Simulation summary

gadolinium- and titanium-doped Pca2_1 HfO₂ with the two dopants on 6.25% and 3.12% of the cation sites respectively and 1.56% of the O sites vacant for charge compensation (stress-free, single Hf₂₉Gd₂TiO₆₃ special quasirandom structure, collective polarization reversal through the Pbcm intermediate with oxygen crossing the cation planes) was studied in r2SCAN+rVV10 (remark: 4f levels left out), where its volume per cation site (TS) equals 32.97 Å³ and its calculated Eg (at the transition state) equals 3.19 eV.

Within DFT (LDA), a periodic (001) heterostructure of alternating B1-phase MgO and BeO layers (period of 1 + 1 cation layers, stress-free P21 structure, a ≤ b in pseudocubic notation) (remark: the same calculation in PBEsol on the r2SCAN+rVV10 structure missed its lab check; the rock-salt cell is probably only metastable) is found to have an ion-clamped dielectric constant in the a direction of 3.01, a b-axis optical permittivity of 3.06 and an optical permittivity ε∞ along c of 3.09.

Within LAK on r2SCAN geometries, an O atom (bonded to 4 In; 3.03 Å from the defect) at an O vacancy (charge +2; the missing O was bonded to 3 In; nearest metals In at 2.4 Å, In at 2.6 Å, In at 2.8 Å, In at 3.8 Å and In at 3.9 Å) in In₂O₃ in the amorphous state (remark: such values missed their lab check; a learned potential made the glass) is found to have an oxygen-17 quadrupolar coupling C_Q of -3.68 MHz.

Within r2SCAN+rVV10, the polar Pca2₁ phase of ZrO₂ with 3.12 cat.% Sr and compensating vacancies on 1.56% of O sites ((001) film, -1% biaxial strain, Zr₃₁SrO₆₃ SQS cell, homogeneous polarization switching via the tetragonal phase) (remark: not checked against measurements) is found to have a ΔEsw (switching barrier) of 41.0 meV per formula unit, an energy of the polarization-reversed state with respect to the starting state, for a fixed dopant arrangement of 29.2 meV per formula unit and a spontaneous polarization Ps (half the switched charge along c) of 51.1 μC/cm2.

Within DFT (r2SCAN), a Zn atom (bonded to 4 O; 2.55 Å from the defect) at an O vacancy holding one H (charge -1; as H on metal; the missing O was bonded to 1 In, 1 Ga and 2 Zn; nearest metals Ga at 1.9 Å, Zn at 2.1 Å, In at 2.3 Å, Ga at 2.4 Å and Zn at 2.5 Å) in amorphous InGaZnO4 (cooled at 270 K/ps) (remark: such values missed their lab check; a learned potential made the glass; metals trap two of the electrons, and in HSE06 such forms are almost never as stable as charge +1; the sign means little, as η is near 1) is found to have a QCC C_Q for Zn-67 of -45.9 MHz and an electric field gradient asymmetry parameter of 0.99.

Within transition-state theory on HSE06-D3(BJ)//r2SCAN+rVV10, MoCl5 adsorbed on a full inhibitor layer of butanoic acid (bound by nPrCOOH + OH* → C4H7O2* + H2O; 3.4 per nm²), less one molecule per cell, on amorphous SiO2 with 4.1 OH per nm² (1.45 nm² cell) (remark: not checked against measurements; one patch of a glass that a learned potential made; the slab has a lower form; with estimated vibrations) is found to have an Arrhenius desorption activation energy of the intact molecule at 400 °C of 1.14 eV, a log10 of the first-order rate constant for molecular desorption in s⁻¹ at 250 °C of 6.7, a log10 of the first-order rate constant for molecular desorption in s⁻¹ at 400 °C of 9.2 and a log10 of the first-order rate constant for molecular desorption in s⁻¹ at 550 °C of 10.8.

the gas-phase dissociative ionization e⁻ + Si(NMe2)(OMe)3 → Si(OMe)3⁺ + NMe2 + 2 e⁻ was studied in PBE0-D3(BJ)//ωB97X-D3(BJ) (remark: not checked against measurements), where its 0 K thermochemical threshold energy equals 10.32 eV.

Within r2SCAN-D4//ωB97X-D3(BJ), the gas-phase dissociative ionization e⁻ + C2F5COF → C2F5⁺ + FCO + 2 e⁻ (parent molecule: pentafluoropropionyl fluoride) is found to have a 0 K thermochemical threshold energy of 12.72 eV.

the gas-phase ion-pair formation e⁻ + Hguan → CH3CHNC(N(CH3)2)NHCH(CH3)2⁺ + CH3⁻ + e⁻ (parent molecule: N,N'-diisopropyl-N'',N''-dimethylguanidine) was studied in B2GP-PLYP-D3(BJ)//ωB97X-D3(BJ) (remark: not checked against measurements), where its 0 K thermochemical threshold energy equals 7.77 eV.

the reaction Ta((CH3)3CN)(N(CH3)2)3(g) + 3 Al(CH3)3(g) → Al3Ta(s) + CH3C(CH2)CH3(g) + 3 CH3NCH2(g) + 5/4 C2H4(g) + HCN(g) + 3/2 H2(g) + 11/2 CH4(g) was studied in optB88-vdW//rev-vdW-DF2 (remark: this method missed its lab check, putting depositions too far uphill), where its reaction energy (electronic) equals 4.29 eV, its Gibbs free energy of reaction at 200 °C and 1 bar partial pressure of each gas equals -1.59 eV, its Gibbs free energy of reaction at 300 °C and 1 bar partial pressure of each gas equals -2.68 eV and its Gibbs free energy of reaction at 400 °C and 1 bar partial pressure of each gas equals -3.76 eV.

Within LC-ωPBE-D3(BJ)/SMD//B3LYP-D4 with no outer waters, the aqueous conversion of [Cu(NH2OH)(OH)(H2O)3]⁺ (square pyramidal, doublet, ligand bound by 1 amine N, protonated at O on N) to [Cu(NH2OH)(OH)(H2O)2]⁺ (square planar, doublet, ligand bound by 1 amine N, protonated at O on N) (balanced by liquid water; ligand, in any protonation state: hydroxylamine) (remark: not checked against measurements) is found to have a change in standard Gibbs free energy at 25 °C of 5.6 kJ/mol.

Within DFT (r2SCAN), Ca_Al at the ISF on the (111) plane in AlAs [F4̄3m] (in the q = -1 charge state) (remark: not checked against measurements) is found to have a dopant segregation energy at the site closest to the fault plane, taken from the side of the polar fault with the lower dopant energy, negative values meaning segregation is favored of -0.132 eV.

Within r2SCAN on HSE06 geometries, the point defect Cu_Hf in baddeleyite-type HfO₂ (charge +1, spin 1, about C1 symmetry, nucleus: Hf with 7 O at 2.03 to 2.32 Å, 2.32 Å from the atom with the most spin) (remark: hardly checked against measurements for such a metal; a lower, rearranged state exists; the ground state is unsure; the isotropic part lacks core polarization) is found to have an isotropic hyperfine coupling constant of ¹⁷⁷Hf of -15.6 MHz and a ¹⁷⁷Hf anisotropic hyperfine parameter b (A∥ = a + 2b) of 0.36 MHz.

LiIrAl₂ [Fm3̄m] (cell and coordinates from the r²SCAN meta-GGA) was studied in DFT (PBEsol), where its ballistic conductance per unit area across the (001) plane equals 0.895 ×10¹⁵ S/m², its ballistic conductance per unit area across the (110) plane equals 0.884 ×10¹⁵ S/m² and its ballistic conductance per unit area across the (111) plane equals 0.870 ×10¹⁵ S/m².

Within ωB97M-V//ωB97X-D3(BJ), the gas-phase dissociation GeMeF2⁺ → GeF2⁺ + CH3 (remark: not checked against measurements) is found to have a D(0 K) of 4.23 eV.

Within ωB97M-V//ωB97X-D3(BJ), the gas-phase reaction e + SiF₂Br → SiFBr + F⁺ + 2e (remark: not checked against measurements) is found to have a 0 K thermochemical threshold energy of 21.85 eV.

Within DFT (PBEsol), W at the symmetric tilt GB in hcp Ru with boundary plane (101̄1) and tilt axis [12̄10] (solute coverage 1.52 atoms/nm²) (remark: the same calculation in r2SCAN missed its lab check) is found to have a minimum segregation energy over all sites, relative to the most stable bulk Ru site (negative if bound) of -0.24 eV.

1T-HfS₂ monolayer, free-standing, with one top-side S point vacancy and one Hf atom (transition state for permeation through the layer) was studied in r2SCAN+rVV10, where its z − z_mid, with z_mid the mid-plane of the sheet equals -1.29 angstrom, its electrons lost by Hf according to Bader charge analysis equals 1.40 e, its nearest-neighbour Hf–S distance equals 2.33 angstrom, its d_min(Hf-Hf) equals 2.98 angstrom and its E_def(sheet) equals 4.84 eV.

polar orthorhombic ZrO₂ (space group Pca2_1) with 12.5% of the cations replaced by Lu and 12.5% by Nb (unstressed, one Zr₂₄Lu₄Nb₄O₆₄ special quasi-random structure, single-domain, long axis labelled 1, positive 3 along the polarization relative to the fluorite parent phase) was studied in DFT (LDA) (remark: not checked against measurements), where its piezoelectric coefficient d33 equals -3.5 pm/V, its piezoelectric coefficient d31 equals -1.7 pm/V, its piezoelectric coefficient d32 equals -2.6 pm/V, its piezoelectric coefficient d15 equals -2.5 pm/V, its piezoelectric coefficient d24 equals 10.0 pm/V and its effective thin-film piezoelectric constant d33,f, clamped in plane, along c equals -4.99 pm/V.

Within RPBE on rescaled r2SCAN geometries, a free-standing 0.59 nm thick (001) film of NbAs [I41md] (4 atomic layers, unlike faces with the top one Nb-terminated, with 8.3 F atoms/nm² adsorbed in an ordered layer on the top face, 300 K, current along the less conductive in-plane <100> axis) (remark: not checked against measurements; functionals differ widely on its moments) is found to have a Sharvin conductance per unit width of 1.82 G₀/nm, a Sharvin conductance per unit area of 0.238 ×10¹⁵ S/m², a Sharvin conductance per unit area relative to the bulk value of 4.45, a conductivity normalised by its bulk value at the same constant τ of 1.97 and a ballistic conductance normalized to the clean-film value in the same crystallographic direction of 0.511.

One N2 molecule in a-SiCN:H with 21 at.% H (modeled as Si₄₆N₃₂C₂₆H₂₈) (at the minimum-energy site of one simulation cell, centre 2.57 Å from the closest atom of the guest-free glass, closest contact N···H = 2.60 Å) was studied in r2SCAN+rVV10 (remark: not checked against measurements; the glass is a bond-switching model; for the intact gas, which may also react with the glass), where its solution energy (relative to the free gas, negative if bound) equals -0.29 eV and its ZPE correction to the solution energy equals 0.02 eV.

Within r2SCAN with HSE06 band edges, the point defect Zr_Mg in ordered Mg₀.₁₂₅Zn₀.₈₇₅Se [F4̄3m] (ordered alloy) (remark: less sure for a partly filled d or f shell; the host's gap may be too narrow) is found to have a transition level ε(2+/+) measured from the VBM of 1.50 eV, a transition level ε(2+/+) measured down from the CBM of 0.99 eV, a transition level ε(+/0) measured from the VBM of 2.32 eV and a transition level ε(+/0) measured down from the CBM of 0.18 eV.

SiF₄ adsorbed on the clean anatase TiO₂(101) surface (molecular adsorption, coverage 0.86 nm⁻²) was studied in r2SCAN+rVV10 (remark: at best metastable, as a reacted form is lower in r2SCAN+rVV10), where its d_min(F_ads-Ti_surf) equals 2.10 angstrom, its d_min(Si_ads-O_surf) equals 1.73 angstrom and its maximum adsorption-induced Si–F bond length change equals 0.165 angstrom.

Within RPBE, the hcp Ru(0001) / 1 atomic plane of rock-salt TiN(001) / hcp Ru(0001) junction (lowest layer named first, shared in-plane supercell holding 16:11:16 surface cells, peak strain 2.1%, angle between close-packed rows across the lower interface 4°, across the upper 4°) (remark: the same calculation in r2SCAN missed its lab check; an idealized interface; a layer is distorted or partly rebuilt; a lower structure may exist) is found to have an adhesion energy between the TiN and the upper Ru of 1.83 J/m2.

gaseous SnH(OH)2 (name: hydridodihydroxotin) was studied in B2GP-PLYP-D3(BJ)//ωB97X-D3(BJ) (remark: not checked against measurements), where its vertical ionization potential equals 8.59 eV, its IP_ad equals 7.64 eV, its vertical electron affinity equals 1.67 eV, its adiabatic electron affinity equals 2.37 eV and its VDE of the anion equals 3.12 eV.

Within r2SCAN+rVV10, a shorted MIM structure with ruthenium-terminated RuAl(001) plates and a (001)-oriented P4mm PbTiO₃ insulator (abrupt interfaces, CsCl-type RuAl strained to match a single-domain, PbO-terminated film of 17 cation planes, numbered from the film face carrying negative bound charge) (remark: not checked against measurements; the electrode is strained by up to 8.0%) is found to have a LDOS at EF (cation plane 7) of 1.3e-06 per eV per cation, a LDOS at EF (cation plane 8) of 1.1e-06 per eV per cation, a LDOS at EF (cation plane 9) of 1.6e-07 per eV per cation, a LDOS at EF (cation plane 10) of 2e-06 per eV per cation, a LDOS at EF (cation plane 11) of 3.9e-06 per eV per cation and a LDOS at EF (cation plane 12) of 4.2e-05 per eV per cation.

Within rev-vdW-DF2//r2SCAN+rVV10, initially bare MgO(100), after adsorbing 5.7 HCl per nm² (1.41 nm² cell) (remark: a rebuilt layer, which a real surface needn't reach) is found to have a ΔE_vac vs. the unmodified surface (referenced to the potential deep in the slab) of 2.41 eV.

Within B3LYP-D4/C-PCM with no outer waters, aqueous [Ru(C4H5NO4)(H2O)3]⁺ (octahedral, doublet, ligand bound by 1 amine N and 2 carboxyl O; ligand, in any protonation state: L-aspartate) is found to have a distance from the most positive H to its bonded O atom of 0.973 angstrom, a vibrational zero-point energy of 472.2 kJ/mol and a co-ordination number of the ruthenium centre of 6.

a perovskite-type SrTiO₃/CaTiO₃ superlattice with (110) interfaces (alternating layers 1 and 1 cation planes thick, unstressed, P42mc structure, pseudocubic setting with a ≤ b) was studied in r2SCAN+rVV10 (remark: not checked against measurements; omits the quantum motion that keeps real SrTiO3 non-polar), where its mean Ti polar displacement along the a axis equals 0.000 angstrom, its mean polar off-centring of titanium along the b axis equals 0.000 angstrom and its average Ti polar off-centering along c equals 0.143 angstrom.

the gas-phase oxidative addition Ru(CO)4 + HCl → RuHCl(CO)4 was studied in transition-state theory with Eckart tunneling on CCSD(T)//ωB97X-D3(BJ) (remark: the same calculation in ωB97M-V missed its lab check on rates; part of the path wasn't followed, so the barrier may be higher; overstated, as the saddle lies below the reactants; may be far slower at low pressure; its basis overbinds saddles with such heavy atoms, so the barrier is probably too low), where its log10 k_HPL at 100 °C (k in cm³/molecule/s) equals -12.0, its log10 k_HPL at 200 °C (k in cm³/molecule/s) equals -12.3, its log10 k_HPL at 300 °C (k in cm³/molecule/s) equals -12.4 and its log10 k_HPL at 400 °C (k in cm³/molecule/s) equals -12.5.

gaseous BiOF (name: fluorooxobismuth) was studied in ωB97X-D3(BJ), where its Bi Hirshfeld charge equals 0.76 e, its O Hirshfeld charge equals -0.44 e and its F Hirshfeld charge equals -0.32 e.

an isolated neutral Cd–I atom pair (lowest state found, referenced to the free atoms) was studied in scalar-relativistic ωB97M-V (remark: not checked against measurements), where its interaction energy at a separation of 2.4 Å equals -0.878 eV and its interaction energy at a separation of 2.6 Å equals -1.244 eV.